Simulation summary

LAK on r2SCAN geometries predicts that an O atom (bonded to 1 In and 2 Ga; 3.74 Å from the defect) at interstitial H (charge -1; as H on metal; nearest metals Ga at 1.7 Å, In at 1.9 Å, In at 2.4 Å, Ga at 2.9 Å and Ga at 3.4 Å) in amorphous In-Ga-O with In:Ga = 1:2 (remark: such values missed their lab check; a learned potential made the glass; usually not the lowest form at this charge) has a C_Q(¹⁷O) of -4.55 MHz.
r2SCAN meta-GGA predicts that an O atom (bonded to 1 Ga and 3 Zn; 3.25 Å from the defect) at an O vacancy holding one H (charge +1; as H on metal; the missing O was bonded to 3 In; nearest metals In at 2.1 Å, In at 2.2 Å, In at 2.6 Å, Ga at 2.7 Å and Ga at 3.2 Å) in non-crystalline In–Ga–Zn oxide with [In]:[Ga]:[Zn] = 2:1:3 (remark: such values missed their lab check; a learned potential made the glass; the sign means little, as η is near 1) has a C_Q(¹⁷O) of 1.37 MHz and an electric-field-gradient (EFG) asymmetry η of 0.92.
r2SCAN meta-GGA predicts that an O atom (bonded to 4 In; 2.95 Å from the defect) at an O vacancy holding one H (charge +1; as H on metal; the missing O was bonded to 2 In and 1 Zn; nearest metals Zn at 1.9 Å, In at 2.2 Å, In at 2.5 Å, Zn at 3.2 Å and In at 3.2 Å) in amorphous In-Zn-O with In:Zn = 5:1 (remark: such values missed their lab check; a learned potential made the glass) has a C_Q(¹⁷O) of 3.40 MHz and an electric-field-gradient (EFG) asymmetry η of 0.50.
LAK on r2SCAN geometries predicts that an O atom (bonded to 3 Ga at 1.83 to 1.89 Å) (the higher in coupling of 2 such) in amorphous Ga-Zn-O with Ga:Zn = 5:1 (defect-free, quenched sample 6) (remark: such values missed their lab check; a learned potential made the glass) has a C_Q(¹⁷O) of 5.75 MHz.
r2SCAN with semicore states predicts that an O atom (bonded to 3 In at 2.03 to 2.10 Å) in amorphous In-Ga oxide (In:Ga = 1:1) (defect-free, quenched sample 7) (remark: such values missed their lab check; a learned potential made the glass) has a C_Q(¹⁷O) of 4.64 MHz.
r2SCAN meta-GGA predicts that an O atom (bonded to 1 In and 3 Zn; 3.38 Å from the defect) at interstitial H (charge +1; as a hydroxyl; nearest metals Zn at 2.4 Å, Zn at 2.4 Å, Zn at 2.5 Å, In at 2.7 Å and Zn at 2.7 Å) in amorphous In-Zn-O with In:Zn = 1:5 (remark: such values missed their lab check; a learned potential made the glass) has a C_Q(¹⁷O) of -2.72 MHz and an electric-field-gradient (EFG) asymmetry η of 0.48.
HSE06 on r2SCAN geometries predicts that an O atom (bonded to 4 In; 2.51 Å from the defect) at interstitial H (charge -1; as H on metal; nearest metals In at 1.8 Å, In at 1.9 Å, In at 3.0 Å, In at 3.1 Å and In at 3.1 Å) in amorphous In-Ga-O with In:Ga = 3:1 (remark: such values missed their lab check; a learned potential made the glass; usually not the lowest form at this charge) has a C_Q(¹⁷O) of 2.04 MHz.
LAK on r2SCAN geometries gives an O atom (bonded to 2 In and 1 Zn; 2.58 Å from the defect) at interstitial H (charge -1; as a hydroxyl; nearest metals Zn at 2.6 Å, Zn at 2.6 Å, In at 2.7 Å, In at 2.7 Å and Zn at 3.0 Å) in amorphous In-Zn-O with In:Zn = 1:1 (remark: such values missed their lab check; a learned potential made the glass; it may ionize in a larger cell; metals trap two of the electrons, and in HSE06 such forms are almost never as stable as charge +1; includes a lasting rearrangement of the glass) a C_Q(¹⁷O) of -3.12 MHz.
LAK on r2SCAN geometries predicts that an O atom (bonded to 3 In; to 4 In without the defect; 2.68 Å from the defect) at an O vacancy holding one H (charge -1; as H on metal; the missing O was bonded to 2 In and 2 Zn; nearest metals Zn at 1.7 Å, In at 2.2 Å, Zn at 2.3 Å, In at 2.6 Å and Zn at 3.7 Å) in amorphous In-Ga-Zn oxide (In:Ga:Zn = 3:1:1) (remark: such values missed their lab check; a learned potential made the glass; it may ionize in a larger cell; metals trap two of the electrons, and in HSE06 such forms are almost never as stable as charge +1) has a C_Q(¹⁷O) of 5.45 MHz.
r2SCAN meta-GGA predicts that an O atom (neighbours Zn at 1.97 Å (which has 4 O), In at 2.02 Å (5 O), Zn at 2.04 Å (5 O); 3.74 Å from the defect) at an O vacancy (charge 0; the missing O was bonded to 1 In and 3 Zn; nearest metals Zn at 1.9 Å, In at 2.2 Å, Zn at 2.3 Å, Zn at 2.3 Å and In at 3.3 Å) in amorphous In-Zn-O with In:Zn = 2:1 (remark: such values missed their lab check; a learned potential made the glass; includes a lasting rearrangement of the glass) has a C_Q(¹⁷O) of 5.16 MHz and an electric-field-gradient (EFG) asymmetry η of 0.43.
LAK on r2SCAN geometries gives an O atom (bonded to 4 Ga; to 3 Ga without the defect; 3.72 Å from the defect) at interstitial H (charge -1; as a hydroxyl; nearest metals Ga at 2.4 Å, Ga at 2.6 Å, Ga at 3.0 Å, Ga at 3.4 Å and Ga at 3.4 Å) in amorphous form of Ga2O3 (remark: such values missed their lab check; a learned potential made the glass; metals trap two of the electrons; includes a lasting rearrangement of the glass) a C_Q(¹⁷O) of 3.35 MHz.
r2SCAN meta-GGA predicts that an O atom (bonded to 2 In and 2 Ga; 2.76 Å from the defect) at an O vacancy holding one H (charge +1; as H on metal; the missing O was bonded to 2 In and 2 Ga; nearest metals In at 2.1 Å, Ga at 2.2 Å, Ga at 2.4 Å, In at 2.5 Å and Zn at 2.9 Å) in non-crystalline In–Ga–Zn oxide with [In]:[Ga]:[Zn] = 2:3:1 (remark: such values missed their lab check; a learned potential made the glass) has a C_Q(¹⁷O) of 2.66 MHz and an electric-field-gradient (EFG) asymmetry η of 0.83.